Computed values

| formula | space group | case | theory | remark | result | lab value |
|---|---|---|---|---|---|---|
| Mg2SeS | P-4m2, #115 | - | HSE06 | - | computed smallest direct gap 3.837 eV | - |
| scandium indium gallium nitride (Sc4InGa2N7) | R-3m, #166 | under 4.5 GPa pressure | r2SCAN | - | volume 10.8 Å³ per atom | - |
| NiRu3Zr2Si2Ge | Amm2, #38 | - | BEEF-vdW | - | volume 15.4 Å³ per atom | - |
| Mg-Hf-Mn compound Mg2Hf2Mn | I4/mmm, #139 | - | r2SCAN | doubtful | density of states within about 0.2 eV of the Fermi level 0.585 states/eV per atom | - |
| Co-Ni-Cu compound Co2NiCu | P2_1/m, #11 | - | vdW-DF-cx | - | net magnetic moment 0.90 μB per atom | - |
| cubic LaAlO3 | Pm-3m | - | RS-DDH | - | computed smallest direct gap 5.429 eV | LaAlO3 (perovskite, R-3c): band gap = 5.6 eV |
| Mg-La-Pt compound MgLaPt | C2/m, #12 | under 2 GPa pressure | PET-OMAD-S (machine-learned potential) | doubtful: it relaxed to a cell whose proportions differ from the given one's by over 8% | volume 22.9 Å³ per atom | - |
| Hf-Fe compound HfFe5 | F-43m, #216 | biaxial ε∥ = -2%, (001) plane | HSE06 | - | computed band gap 0.00 eV | - |